{"compound": "Ni7Cu2", "space_group": "P-31m", "system": "at 12 GPa", "method": "PBEsol", "magnetic moment [Bohr magnetons per atom]": 0.4}
{"compound": "VS2", "space_group": "P63/mmc", "system": "on the lattice of NbS2", "method": "r2SCAN+D3(BJ)", "magnetic moment [Bohr magnetons per atom]": 0.3}
{"compound": "FeCo3N", "space_group": "Pm-3m", "method": "LDA", "magnetic moment [Bohr magnetons per atom]": 1.4}
{"compound": "Zn6S3Se2Te", "space_group": "R3m", "method": "MS0", "calculated energy gap [eV]": 0.6}